Formula  System  Method  Remark  Result
H-covered Si(001)-2×1, with its top layer of Ge  reaction H* + H* → H2(g) (recombinative desorption) with one atom from each of two neighbouring top atoms that aren't dimerised (GeH-H and GeH-H), slab model with a 2.36 nm² lateral cell  rev-vdW-DF2//r2SCAN+rVV10  r2SCAN+rVV10 missed its lab check on barriers; a lower path may exist  barrier height 1.93 eV; reverse barrier from the adsorbed products 2.09 eV
clean Cu(111)  reaction C2F3O2* → CF3* + CO2 at a full inhibitor layer of CF3COOH (bound by CF3COOH → C2O2F3* + ½ H2; 6.1 per nm²), 1.48 nm² of surface per supercell  RPBE//r2SCAN+rVV10  r2SCAN+rVV10 missed its lab check on layers' densities and losses; other bonds change too  activation energy E<sub>a</sub> 3.37 eV; ΔE<sub>r</sub> (gaseous product desorbed) 0.04 eV
amorphous SiO<sub>2</sub> surface with an OH density of 4.1 nm⁻²  reaction O-H* + SiMe3(NC4H8) → O-SiMe2(NC4H8)* + CH4 (first ligand exchange), slab model with a 1.45 nm² lateral cell  ωB97M-V//r2SCAN+rVV10 with a CCSD(T) cluster correction  r2SCAN+rVV10 missed its lab check on barriers; a barrierless path may exist; one patch of a glass that a learned potential made; the reference surface relaxed to a lower form  E<sub>a</sub> from the adsorbed state 1.79 eV; relative energy of the transition state (zero = separated reactants) 0.69 eV; reverse barrier from the adsorbed products 2.66 eV
amorphous SiOC (9 at.% C, no H, modeled as Si<sub>42</sub>C<sub>10</sub>O<sub>64</sub>)  reaction Si-C + H2O → Si-OH + H-C of one molecule with one Si-C bond, bond with min. E<sub>TS</sub> among those tested  r2SCAN+rVV10  barely checked against measurements; the glass is a bond-switching model; probably about 0.2 eV too low, to judge by coupled cluster on molecules  activation energy E<sub>a</sub> from the lowest-energy pre-reaction state at the bond 0.74 eV
amorphous Si<sub>3</sub>N<sub>4</sub> with surface densities of 4.3 NH<sub>2</sub> and 4.3 NH per nm²  reaction N-H* + HfCp2Me2 → N-Hf(C5H5)2Me* + CH4 (HfCp2Me2 = bis(cyclopentadienyl)dimethylhafnium), 1.16 nm² of surface per supercell  rev-vdW-DF2//r2SCAN+rVV10  r2SCAN+rVV10 missed its lab check on barriers; its edge-sharing tetrahedra may be unusually reactive; one patch of a glass that a learned potential made; the slab has a lower form  activation barrier relative to the adsorbed state 0.91 eV; ΔE<sub>TS</sub> (vs. separated reactants) 0.18 eV
Al<sub>2</sub>O<sub>3</sub> glass  reaction Al-O + HF → Al-F + H-O of one molecule with one Al-O bond, bond with min. E<sub>TS</sub> among those tested  rev-vdW-DF2 on r2SCAN+rVV10 geometries  barely checked against measurements; a learned potential made the glass; probably about 0.2 eV too low, to judge by coupled cluster on molecules; the search is unsure in glasses with a metal; the molecule may have easier ways to react; includes the molecule's move from another atom, where it may react more easily  activation energy E<sub>a</sub> from the lowest-energy pre-reaction state at the bond 0.07 eV
bare Ru(10-10)  reaction SiMe3(NMe2) → SiMe3* + NMe2* (SiMe3(NMe2) = (dimethylamino)trimethylsilane), 0.92 nm² cell  r2SCAN+rVV10  this method missed its lab check on barriers; r2SCAN+rVV10's magnetism here may be an artefact  activation barrier relative to the adsorbed state 1.10 eV; ΔE<sub>TS</sub> (vs. separated reactants) -0.77 eV
H-terminated Ge(110)  reaction SnCl4(g) + H* → SnCl3* + HCl(g) (exchange with a surface group; the two bonds swap partners) at a surface Ge atom, slab model with a 1.36 nm² lateral cell  r2SCAN+rVV10  not checked against measurements  E<sub>a</sub> from the adsorbed state 1.49 eV; relative energy of the transition state (zero = separated reactants) 1.15 eV; reverse barrier from the adsorbed products 1.71 eV; effective energy barrier including the desorption step (largest climb from any state to any later state) 1.49 eV
Si(100) (2×1) dimer surface, one OH and one H per dimer, OH on the same-side atom of successive dimers  reaction O-H* + GaMe3 → O-GaMe2* + CH4 (first ligand exchange), slab model with a 1.18 nm² lateral cell  r2SCAN+rVV10  this method missed its lab check on barriers  E<sub>a</sub> from the adsorbed state 0.87 eV; relative energy of the transition state (zero = separated reactants) -0.03 eV; reverse barrier from the adsorbed products 1.53 eV
bare W(110)  reaction HfCp(NMe2)3 → Hf(NMe2)3* + C5H5* (HfCp(NMe2)3 = (cyclopentadienyl)tris(dimethylamido)hafnium), 1.13 nm² cell  r2SCAN+rVV10  this method missed its lab check on barriers; a higher saddle may lie on the way; crowded by its periodic images; the adsorbed molecule has a nearly broken bond; the saddle may be that of another motion  activation barrier relative to the adsorbed state 1.39 eV
H-precovered 4H-SiC(0001) surface with bilayer steps, bare only where the reaction needs open sites  reaction CH3* + H* → CH2* + H2(g) (elimination from an adsorbed fragment; the group's H leaves with the other site's H) at an atom of a step's edge and the lower terrace's nearest (C-CH3 and Si-H), slab model with a 2.62 nm² lateral cell  rev-vdW-DF2//r2SCAN+rVV10  not checked against measurements  barrier height 3.27 eV; reverse barrier from the adsorbed products 1.50 eV
TiN(100) clean surface  reaction HfCl4 → HfCl3* + Cl* (dissociative adsorption), slab model with a 1.16 nm² lateral cell  r2SCAN+rVV10  this method missed its lab check on barriers; its electronic state is in doubt  E<sub>a</sub> from the adsorbed state 1.63 eV; relative energy of the transition state (zero = separated reactants) -2.05 eV; reverse barrier 0.09 eV
clean Si(001)-2×1, strained by −3.0% in its plane, with its top layer of P  reaction 2 P (top layer) → P2(g) + a dimer vacancy (desorption of a group V dimer) at the two atoms of one dimer (bare P and bare P), 2.22 nm² cell  r2SCAN+rVV10  not checked against measurements; for the first to leave a perfect terrace; no saddle was found  barrier height 6.30 eV
bare AlN(0001) with a (2×2) Al adatom reconstruction  reaction Al(CH3)3(g) → Al(CH3)2* + CH3* (dissociative adsorption; Al(CH3)2 goes to the Al rest atom and CH3 to the Al adatom) at an adatom and the nearest rest atom (bare Al and bare Al), simulation box cross-sectional area: 1.00 nm2  r2SCAN+rVV10  this method missed its lab check on barriers; a lower path may exist; no saddle was found  activation barrier (from the start of the path) 0.00 eV
bare C54-TiSi2(001)  reaction Hf(NEtMe)4 → C12H31HfN4* + H* (by C-H scission, with further changes of bonds; Hf(NEtMe)4 = tetrakis(ethylmethylamido)hafnium), 1.57 nm² cell  RPBE//r2SCAN+rVV10  r2SCAN+rVV10 missed its lab check on barriers; includes a rearrangement of the surface; other bonds change too; the slab has a lower form  activation barrier relative to the adsorbed state 1.36 eV
otherwise adsorbate-free GaN(11-20) surface  reaction NH3(g) + H* → NH2* + H2(g) (exchange with a surface group; the molecule's H atom bonds to the surface group's H atom, and the rest of the molecule stays on the surface) at a surface Ga atom, slab model with a 1.14 nm² lateral cell  HSE06-D3(BJ)//r2SCAN+rVV10  not checked against measurements; a higher saddle may lie on the way; the barrier may be largely the molecule's release from another site; the saddle covers only a later part of the step  E<sub>a</sub> from the adsorbed state 1.79 eV; relative energy of the transition state (zero = separated reactants) -0.14 eV; reverse barrier from the adsorbed products 0.06 eV; effective energy barrier including the desorption step (largest climb from any state to any later state) 1.82 eV